Calculated properties

crystal & space group & case & theory & remark & result \\
\hline
HfNbTa6C4 & Cm & - & r2SCAN meta-GGA & - & E$_{form}$ -0.7 eV/atom \\
CuCs$_{5}$Sb$_{2}$ (11$\bar{2}$0) & R$\bar{3}$m & 9.5 Å film & MVS & - & valence band maximum below the vacuum level 2.0 eV \\
CrLiRb$_{2}$Br$_{6}$ (10$\bar{1}$0) & P$\bar{3}$m1 & 12.6 Å film & r2SCAN meta-GGA & - & magnetization M 0.3 μ_B/atom \\
Mg$_{3}$SrBa$_{2}$O$_{6}$ & C2 & - & LAK & doubtful & hole effective mass (harmonic mean over directions) 3.491 mₑ \\
ordered Cs$_{0.2}$Rb$_{0.8}$Br (110) & I4/mmm & 13.9 Å film & vdW-DF-C09 & - & electron affinity 1.2 eV \\
CuRhTi (110) & I4mm & 11.1 Å film & HSE06 hybrid DFT & doubtful: it includes the strain energy of another functional's geometry & surface formation energy 2.0 J m⁻² \\
HfCuP$_{2}$ & P4/nmm & point defect $\mathrm{Co_{Cu}}$, 1 in 8 & PET-OMat-S (machine-learned potential) & - & energy of substitution -0.4 eV \\
SnCu$_{2}$Hf$_{2}$SiAs$_{2}$ & P$\bar{4}$m2 & - & PBEsol+SOC & - & electronic density of states near the Fermi level (within about 0.4 eV) 0.216 states/eV per atom \\
InCrGaF6 & C2 & neutral In interstitial, 27-atom cell & GGA-PBEsol & - & total spin magnetic moment of the cell 11 Bohr magnetons; maximum local spin moment 3.116 Bohr magnetons \\
CrBiF$_{6}$ & R$\bar{3}$ & point defect $\mathrm{Bi_{Cr}}^{0}$, 32-atom cell, from the pure elements & HSE06 hybrid DFT & doubtful: it includes the strain energy of another functional's geometry & defect formation energy 3.2 eV \\
AuSbTe & C2/m & - & HSE06 hybrid DFT & doubtful: it relaxed to a cell whose proportions differ from the given one's by over 8% & cell volume per atom 28 Å^3/atom \\
CaBa$_{8}$ & I4/mmm & - & PET-MAD-S 1.6 (machine-learned potential) & - & frequency of the lowest Γ-point optical mode (negative values denote imaginary frequencies) 40.89 1/cm \\